{"formula": "a-Si3N4 slab terminated by NH2 (4.3 nm⁻²) and NH (4.3 nm⁻²)", "case": "reaction N-H* + Ru(EtCp)(dmpd) → N-Ru(dmpd)* + EtCpH (Ru(EtCp)(dmpd) = (2,4-dimethylpentadienyl)(ethylcyclopentadienyl)ruthenium) at a full inhibitor layer of acetic acid (bound by AcOH + NH2* → C2H3O2* + NH3; 4.3 per nm²), lateral cell area 1.16 nm², under 10 Pa of gas", "xc": "transition-state theory on r2SCAN+rVV10", "remark": "not checked against measurements; a spectator ligand has slipped on or left its metal; its edge-sharing tetrahedra may be unusually reactive; one patch of a glass that a learned potential made; the slab has a lower form; with estimated vibrations", "lg(r_net / s⁻¹) per site, competing pathways excluded, T = 150 °C": -32.6, "lg(r_net / s⁻¹) per site, competing pathways excluded, T = 250 °C": -26.7}
{"formula": "surface-chlorinated (-111)-oriented monoclinic HfO2 carrying 2.3 terminally bound and 6.9 bridge-bonded Cl per nm²", "case": "reaction Cl* + MoO2Cl2 → MoO2Cl3* (bound by one of its O in the place of that Cl), lateral cell area 1.31 nm², under 10 Pa of gas", "xc": "transition-state theory on HSE06-D3(BJ)//r2SCAN+rVV10", "remark": "r2SCAN+rVV10 missed its lab check on sticking probabilities; includes the strain of a crowded layer; the product can fall back, so it assumes a further step that takes 1 s", "lg(r_net / s⁻¹) per site, competing pathways excluded, T = 150 °C": -7.2, "lg(r_net / s⁻¹) per site, competing pathways excluded, T = 250 °C": -8.4, "lg(r_net / s⁻¹) per site, competing pathways excluded, T = 350 °C": -9.2, "lg(r_net / s⁻¹) per site, competing pathways excluded, T = 450 °C": -9.7}
{"formula": "clean tungsten (110) surface", "case": "reaction Mo(C6H6)2 → Mo(C6H6)* + C6H6* at a full inhibitor layer of butanethiol (bound by BuSH → C4H9S* + ½ H2; 6.1 per nm²), less one molecule per cell,, lateral cell area 1.48 nm², under 10 Pa of gas", "xc": "transition-state theory on r2SCAN+rVV10", "remark": "not checked against measurements; a structure isn't fully relaxed; from a constrained structure, not a true saddle; the final products' energy is unknown; the inhibitors move aside, over an unknown barrier; the reference layer relaxed to a lower form; the top may be a constrained point on the way into the layer; with estimated vibrations", "lg(r_net / s⁻¹) per site, competing pathways excluded, T = 150 °C": -52.9, "lg(r_net / s⁻¹) per site, competing pathways excluded, T = 250 °C": -42.9, "lg(r_net / s⁻¹) per site, competing pathways excluded, T = 350 °C": -36.1}
{"formula": "clean copper (100) surface", "case": "reaction MoCl5 → MoCl4* + Cl* at a full inhibitor layer of (dimethylamino)trimethylsilane (bound by SiMe3(NMe2) → SiC5H14N* + ½ H2; 2.0 per nm²), lateral cell area 1.01 nm², under 10 Pa of gas", "xc": "transition-state theory on rev-vdW-DF2//r2SCAN+rVV10", "remark": "not checked against measurements; an unconfirmed saddle; the adsorbed precursor is ionized, so this holds only at about one per cell; with estimated vibrations", "lg(r_net / s⁻¹) per site, competing pathways excluded, T = 250 °C": 4.1, "lg(r_net / s⁻¹) per site, competing pathways excluded, T = 400 °C": 1.1, "lg(r_net / s⁻¹) per site, competing pathways excluded, T = 550 °C": -1.5}
{"formula": "ZnO(0001) (wurtzite, hydroxylated, bridging OH 5.6/nm²)", "case": "reaction [C6H5N]H* + MoCl5 → [C6H5N]MoCl4* + HCl at a full inhibitor layer of aniline (bound by aniline + OH* → C6H6N* + H2O; 4.9 per nm²), lateral cell area 1.44 nm², under 10 Pa of gas", "xc": "transition-state theory on HSE06-D3(BJ)//r2SCAN+rVV10", "remark": "not checked against measurements; from a constrained structure, not a true saddle; the adsorbed precursor is ionized, so this holds only at about one per cell; the final products' energy is unknown; the polar slab has an unscreened field; with estimated vibrations", "lg(r_net / s⁻¹) per site, competing pathways excluded, T = 250 °C": -32.1, "lg(r_net / s⁻¹) per site, competing pathways excluded, T = 400 °C": -25.1, "lg(r_net / s⁻¹) per site, competing pathways excluded, T = 550 °C": -20.6}
{"formula": "bare Ru(0001)", "case": "reaction Ru(tmm)(CO)3 → C7H5O3Ru* + H* (by C-H scission; Ru(tmm)(CO)3 = tricarbonyl(trimethylenemethane)ruthenium) at a full inhibitor layer of hexafluoroacetylacetone (enol) (bound by Hhfac → C5HO2F6* + ½ H2; 2.5 per nm²), 1.57 nm² cell, gas at 10 Pa", "xc": "transition-state theory on optB88-vdW//r2SCAN+rVV10", "remark": "not checked against measurements; assumes that the H is carried off; the inhibitors move aside, over an unknown barrier; with estimated vibrations", "lg(r_net / s⁻¹) per site, competing pathways excluded, T = 150 °C": -12.9, "lg(r_net / s⁻¹) per site, competing pathways excluded, T = 250 °C": -10.7, "lg(r_net / s⁻¹) per site, competing pathways excluded, T = 350 °C": -9.1}
{"formula": "bare TiN(100)", "case": "reaction ZnEt2 → ZnEt* + Et* (ZnEt2 = diethylzinc) at a full inhibitor layer of butanethiol (bound by BuSH → C4H9S* + ½ H2; 5.6 per nm²), less one molecule per cell,, 1.78 nm² cell, gas at 10 Pa", "xc": "transition-state theory on optB88-vdW//r2SCAN+rVV10", "remark": "not checked against measurements; from a constrained structure, not a true saddle; other bonds change too; the inhibitors move aside, over an unknown barrier; the product can fall back, so it assumes a further step that takes 1 s; the reference layer relaxed to a lower form; the top may be a constrained point on the way into the layer; with estimated vibrations", "lg(r_net / s⁻¹) per site, competing pathways excluded, T = 150 °C": -11.6, "lg(r_net / s⁻¹) per site, competing pathways excluded, T = 250 °C": -12.0, "lg(r_net / s⁻¹) per site, competing pathways excluded, T = 350 °C": -12.2}
{"formula": "AlN(0001), with NH2 on three in four of the top Al atoms and NH3 on the rest, carrying the product of N-H* + Ru(cymene)(chd) → N-Ru(cymene)(chd·H)*", "case": "reaction Ru(cymene)(chd·H)* + H2 → RuH(cymene)* + chd·H2, lateral cell area 1.00 nm², under 10 Pa of gas", "xc": "transition-state theory on rev-vdW-DF2//r2SCAN+rVV10", "remark": "not checked against measurements; a higher saddle may lie on the way; a lower path may exist; the polar slab has an unscreened field; the precursor's own reaction is doubtful; with estimated vibrations", "lg(r_net / s⁻¹) per site, competing pathways excluded, T = 150 °C": -8.8, "lg(r_net / s⁻¹) per site, competing pathways excluded, T = 250 °C": -6.1, "lg(r_net / s⁻¹) per site, competing pathways excluded, T = 350 °C": -4.3, "lg(r_net / s⁻¹) per site, competing pathways excluded, T = 450 °C": -3.0}
{"formula": "clean TiC(100) surface", "case": "reaction MoOCl4 → MoOCl3* + Cl*, lateral cell area 1.21 nm², under 10 Pa of gas", "xc": "transition-state theory on rev-vdW-DF2//r2SCAN+rVV10", "remark": "this method missed its lab check on sticking probabilities; the product can fall back, so it assumes a further step that takes 1 s", "lg(r_net / s⁻¹) per site, competing pathways excluded, T = 150 °C": 1.7, "lg(r_net / s⁻¹) per site, competing pathways excluded, T = 250 °C": 1.4, "lg(r_net / s⁻¹) per site, competing pathways excluded, T = 350 °C": 1.2, "lg(r_net / s⁻¹) per site, competing pathways excluded, T = 450 °C": 1.0}
{"formula": "dried amorphous SiO2, with strained, exposed Si and 1.4 free OH per nm²", "case": "reaction [C2H6N]* + Ru(tmm)(CO)3 → [C2H6N]Ru(tmm)(CO)2* + CO (Ru(tmm)(CO)3 = tricarbonyl(trimethylenemethane)ruthenium) at a full inhibitor layer of (dimethylamino)trimethylsilane (bound by SiMe3(NMe2) → SiC3H9* + C2H6N*; 0.7 per nm²), 1.45 nm² cell, gas at 10 Pa", "xc": "transition-state theory on ωB97M-V//r2SCAN+rVV10", "remark": "not checked against measurements; an unconfirmed saddle; one patch of a glass that a learned potential made; the slab has a lower form; with estimated vibrations", "lg(r_net / s⁻¹) per site, competing pathways excluded, T = 150 °C": -18.0, "lg(r_net / s⁻¹) per site, competing pathways excluded, T = 250 °C": -14.7, "lg(r_net / s⁻¹) per site, competing pathways excluded, T = 350 °C": -12.5}
{"formula": "clean molybdenum (110) surface", "case": "reaction AlCl3 → AlCl* + Cl* + Cl* (in which further bonds part too), lateral cell area 1.12 nm², under 10 Pa of gas", "xc": "transition-state theory on optB88-vdW//r2SCAN+rVV10", "remark": "r2SCAN+rVV10 missed its lab check on sticking probabilities; other bonds change too; the saddle may be that of another motion; with estimated vibrations", "lg(r_net / s⁻¹) per site, competing pathways excluded, T = 150 °C": 4.3, "lg(r_net / s⁻¹) per site, competing pathways excluded, T = 250 °C": 4.3, "lg(r_net / s⁻¹) per site, competing pathways excluded, T = 350 °C": 4.3, "lg(r_net / s⁻¹) per site, competing pathways excluded, T = 450 °C": 4.2}
{"formula": "(2×1)-reconstructed Si0.5Ge0.5(100) with each dimer atom capped by one H", "case": "reaction Ge-H* + RuCp2 → Ge-Ru(C5H5)* + CpH (RuCp2 = bis(cyclopentadienyl)ruthenium), lateral cell area 1.22 nm², under 10 Pa of gas", "xc": "transition-state theory on rev-vdW-DF2//r2SCAN+rVV10", "remark": "this method missed its lab check on sticking probabilities; one random arrangement of the alloy; with estimated vibrations", "lg(r_net / s⁻¹) per site, competing pathways excluded, T = 150 °C": -18.5, "lg(r_net / s⁻¹) per site, competing pathways excluded, T = 250 °C": -14.1, "lg(r_net / s⁻¹) per site, competing pathways excluded, T = 350 °C": -11.1, "lg(r_net / s⁻¹) per site, competing pathways excluded, T = 450 °C": -8.9}
{"formula": "amorphous WO3 with 4.1 OH per nm² (a model of tungsten's native oxide), carrying the product of MoF6 → MoF5* + F*", "case": "reaction MoF5* + H2 → MoHF4* + HF, lateral cell area 1.46 nm², under 10 Pa of gas", "xc": "transition-state theory on r2SCAN+rVV10", "remark": "not checked against measurements; a higher saddle may lie on the way; an unconfirmed saddle; one patch of a glass that a learned potential made; the precursor's own reaction is doubtful", "lg(r_net / s⁻¹) per site, competing pathways excluded, T = 150 °C": -16.2, "lg(r_net / s⁻¹) per site, competing pathways excluded, T = 250 °C": -12.7, "lg(r_net / s⁻¹) per site, competing pathways excluded, T = 350 °C": -10.3, "lg(r_net / s⁻¹) per site, competing pathways excluded, T = 450 °C": -8.5}
{"formula": "clean (111) face of CoSi2 exposing a Si-Co-Si triple layer", "case": "reaction C5H14NSi* → CH3* + C4H11NSi* at a full inhibitor layer of (dimethylamino)trimethylsilane (bound by SiMe3(NMe2) → SiC5H14N* + H*; 2.7 per nm²), 1.10 nm² of surface per supercell", "xc": "transition-state theory on r2SCAN+rVV10", "remark": "this method missed its lab check on layers' densities and losses; faster ways of decomposing weren't searched; the products may lie far above their lowest places; with estimated vibrations", "lg(r_net / s⁻¹) per site, competing pathways excluded, T = 150 °C": -16.5, "lg(r_net / s⁻¹) per site, competing pathways excluded, T = 250 °C": -10.9, "lg(r_net / s⁻¹) per site, competing pathways excluded, T = 350 °C": -7.1, "lg(r_net / s⁻¹) per site, competing pathways excluded, T = 450 °C": -4.3}
{"formula": "bare NiAl(110)", "case": "reaction MoO2Cl2 → MoO2Cl* + Cl* at a full inhibitor layer of aniline (bound by aniline → C6H6N* + ½ H2; 4.3 per nm²), 0.92 nm² cell, gas at 10 Pa", "xc": "transition-state theory on r2SCAN+rVV10", "remark": "not checked against measurements; from a constrained structure, not a true saddle; other bonds change too; the inhibitors move aside, over an unknown barrier; the product can fall back, so it assumes a further step that takes 1 s; the top may be a constrained point on the way into the layer; with estimated vibrations", "lg(r_net / s⁻¹) per site, competing pathways excluded, T = 250 °C": -11.3, "lg(r_net / s⁻¹) per site, competing pathways excluded, T = 400 °C": -9.7, "lg(r_net / s⁻¹) per site, competing pathways excluded, T = 550 °C": -10.4}
{"formula": "amorphous MoO3 with 4.1 OH per nm² (a model of molybdenum's native oxide)", "case": "reaction O-H* + MoO2Cl2 → O-MoO2Cl* + HCl at a full inhibitor layer of pyridine (bound by pyridine → C5H4N* + H*; 2.0 per nm²), less one molecule per cell,, 1.46 nm² cell, gas at 10 Pa", "xc": "transition-state theory on optB88-vdW//r2SCAN+rVV10", "remark": "not checked against measurements; a lower path may exist; a structure isn't fully relaxed; from a constrained structure, not a true saddle; its electronic state is in doubt; one patch of a glass that a learned potential made; the constraint may raise the top; with estimated vibrations", "lg(r_net / s⁻¹) per site, competing pathways excluded, T = 250 °C": 0.0, "lg(r_net / s⁻¹) per site, competing pathways excluded, T = 400 °C": -0.2, "lg(r_net / s⁻¹) per site, competing pathways excluded, T = 550 °C": -0.3}